DFT results

dissociation of adsorbed CHCHCHCHCHCH into adsorbed CHCHCHCHCCH and H on W(110) / r2SCAN+rVV10//rev-vdW-DF2 (remark: not checked against measurements) / reaction energy with each species adsorbed separately: -1.09 eV
β-Si3N4 (0001) slab with 6.0 surface NH2 and 6.0 surface NH per square nanometer, etch step (*N)SiF3 + HF(g) + HF(g) → *NH + HF(g) + SiF4(g) (HF breaking the last Si-N back bond, with a second HF as the proton's relay; once the site has reacted with 2 HF; the site also has a dative bond), 1.50 nm² cell / ωB97M-V//r2SCAN+rVV10 (remark: not checked against measurements; the reference surface relaxed to a lower form) / reaction energy ΔE = E(separated products) − E(separated reactants): -0.56 eV / energy of the adsorbed product state with respect to the separated reactants: -1.94 eV / energy required to desorb both product molecules into the gas phase: 1.38 eV
SrTiO3 (amorphous), reaction Sr-O + HCl → Sr-Cl + H-O of one molecule with one Sr-O bond, lowest found in a search over such bonds / r2SCAN+rVV10 (remark: this method missed its lab check on reaction energies; a learned potential made the glass; the search is unsure in glasses with a metal; the attacked bond doesn't fully break) / ΔE_rxn (vs. free molecule + empty glass, negative = favourable): -2.09 eV
dissociation of adsorbed HCOOH into adsorbed HCO and OH on Mo(110) with 2.3 ethylcyclopentadienyl (EtCp) per nm² already adsorbed, 1.75 nm² cell / r2SCAN+rVV10//rev-vdW-DF2 (remark: not checked against measurements) / reaction energy with each species adsorbed separately: -1.41 eV